Calculated properties

Compound & Symmetry & System & Theory & Result \\
\hline
In3Al2GaSb6 & P31m & +1.5% biaxial strain in the (0001) plane, other dimensions held & SevenNet-0 (machine-learned potential) & elastic strain energy 4.069 meV atom⁻¹; avg. in-plane stress (+ = tension) 1.275 GPa \\
MgHg3S2Te2 & R3m & -2% biaxial strain in the (0001) plane & PBEsol & elastic strain energy 5.788 meV atom⁻¹; avg. in-plane stress (+ = tension) -1.593 GPa \\
Cs$_{2}$SrCdCl$_{6}$ & Fm$\bar{3}$m, #225 & biaxially strained by +0.8% in the (110) plane & mBEEF & elastic strain energy 0.459 meV atom⁻¹; avg. in-plane stress (+ = tension) 0.351 GPa \\
Rb2Sc2F4Br3Cl & I4mm & -4.5% biaxial strain in the (001) plane & MACE-MPA-0 (machine-learned potential) & elastic strain energy 47.01 meV atom⁻¹; avg. in-plane stress (+ = tension) -7.249 GPa \\
InAlN$_{2}$ & Pmc2$_{1}$, #26 & biaxially strained by -2.4% in the (010) plane & SevenNet-0 (machine-learned potential) & elastic strain energy 13.98 meV atom⁻¹; avg. in-plane stress (+ = tension) -7.194 GPa \\
CaPb$_{2}$SnTe$_{4}$ & P2/m, #10 & uniaxial [001] strain of +1.2% & PET-OMat-S (machine-learned potential) & elastic strain energy 0.577 meV atom⁻¹; axial stress under uniaxial loading (tensile positive) 0.459 GPa \\
beta-beryllium oxide & - & biaxially strained by +1.2% in the (100) plane & r²SCAN & elastic strain energy 2.541 meV atom⁻¹; avg. in-plane stress (+ = tension) 5.120 GPa \\
GaAl$_{2}$P$_{3}$ & I$\bar{4}$m2, #119 & biaxially strained by +2% in the (001) plane & PET-MAD-S 1.6+D3(BJ) (machine-learned potential) & elastic strain energy 6.090 meV atom⁻¹; avg. in-plane stress (+ = tension) 2.367 GPa \\